compound & case & functional & remark & result \\
\hline
cubic aluminum antimonide & Cl$_{Sb}$, neutral, off-site Cl, vacancy–interstitial-like, defect concentration 1×10²⁰ cm⁻³ & PBEsol (partly with r2SCAN force constants) + T-matrix and Boltzmann transport & the same calculation in r2SCAN missed its lab check; rough, as a distortion around the defect is nearly unstable & ⟨τ$_{ph}$-def⁻¹⟩ at 0.5 THz (IFC perturbation only) 0.54 ns⁻¹; ⟨τ$_{ph}$-def⁻¹⟩ at 1 THz (IFC perturbation only) 100 ns⁻¹; ⟨τ$_{ph}$-def⁻¹⟩ at 1.5 THz (IFC perturbation only) 74 ns⁻¹; ⟨τ$_{ph}$-def⁻¹⟩ at 2 THz (IFC perturbation only) 90 ns⁻¹; ⟨τ$_{ph}$-def⁻¹⟩ at 3 THz (IFC perturbation only) 110 ns⁻¹ \\
reaction Ir(MeCp)(cod)* → Ir(cyclo[C(CH2)CHCHCHCH])(cod)* + H* on Ir(211) precovered with 7.7 NH per nm² & 1.82 nm² cell, cod: 1,5-cyclooctadiene & rev-vdW-DF2 & this method missed its lab check on clean surfaces' barriers; it binds differently on the clean surface & change in apparent activation energy relative to the clean surface, both measured from the gas phase 4.33 eV \\